Calculated properties

Compound & Symmetry & Method & Result \\
\hline
MnPt4 & I4/m & r²SCAN & plasma frequency ωp 2.85 eV; root mean square (RMS) electron velocity on the Fermi surface 2.01 ×10⁵ m/s; product of resistivity and mean free path 15.5 ×10⁻¹⁶ Ω m²; min. plasma freq. 2.73 eV; plasma frequency along the direction where it is highest 2.91 eV; electrical resistivity times electron mean free path (ρ·λ) for transport along the best axis 14.7 ×10⁻¹⁶ Ω m² \\
Cl8Mn2SbTl & C2/m & r2SCAN+U+rVV10 & formation energy -1.2 eV atom⁻¹ \\